DFT results

r²SCAN+rVV10 shifted to the HSE06 gap gives K5CuP2 (R-3m) an ordinary index n_o at 589 nm (E ⊥ c) of 2.50 and a refractive index along the c axis at 589 nm of 3.17.

r2SCAN gives SrAl2C2 (P-3m1) an average electron effective mass of 0.38 m0.

r2SCAN predicts that Sr2Ca6IrPt (Fm-3m) (remark: metallic, and in good metals electrons carry most of the heat) has a ratio of bulk to shear moduli (K/G) of 1.80, a speed of longitudinal sound waves of 3.78 km/s, a transverse sound velocity of 2.14 km/s, an average sound velocity of 2.38 km/s, a θ_Debye of 213 K and a minimum phonon thermal conductivity of 0.41 W/mK.

r²SCAN+rVV10 gives C10H11F4N3O6 (C2) a hole effective mass along b of 4.2 m0.

r²SCAN+rVV10 predicts that C16H14Cl2Mo2N6O5 (P-1) has a calculated minimum direct energy gap of 2.29 eV.

r2SCAN predicts that LaRuH5 (P21/m) has a volume-specific absorption cross-section σ_abs/V of a small sphere in H₂O (400–700 nm) of 10 μm²/μm³ and a volume-specific absorption cross-section σ_abs/V of a small sphere in H₂O (700–1350 nm) of 5.7 μm²/μm³.

GW (G0W0 from r²SCAN) gives ferberite (iron(II) tungstate) a calculated bandgap energy of 1.15 eV.

r2SCAN predicts that LiTaRuSi (F-43m) has an average electron effective mass of 0.37 m0.

r²SCAN+rVV10 predicts that P4O7Se (P-1) has a n(P 3p) per atom summed over filled states of 1.5, a P 3p-band center vs. VBM (occupied states) of -5.65 eV, a n(O 2p) per atom summed over filled states of 4.7, an O 2p-band center vs. VBM (occupied states) of -5.05 eV, a n(Se 4p) per atom summed over filled states of 4.4 and a Se 4p-band center vs. VBM (occupied states) of -1.12 eV.

r²SCAN+rVV10 gives hexagonal LiAl2(OH)6Br an energy above the convex hull of 0.0 meV per atom, an atomisation energy per atom of 4.53 eV/atom and a calculated density of 2.43 g/cm^3.

r2SCAN predicts that K2RaNb2O7 (I4/mmm) has a m*_DOS (electrons) of 1.4 m0, an effective density of states for electrons at T = 300 K of 4e+19 cm^-3, an E_CB2 − E_CB1 of 0.03 eV, an effective mass (holes) of 2.3 m0, a valence-band density-of-states effective mass of 5.1 m0 and an effective density of states in the valence band at 300 K of 2.9e+20 cm^-3.

r2SCAN predicts that Y3Pd2Zn3 (P-62m) has a colour parameter L* of 78, an a* of 4, a colour coordinate b* of 3 and a CIELAB chroma of 5.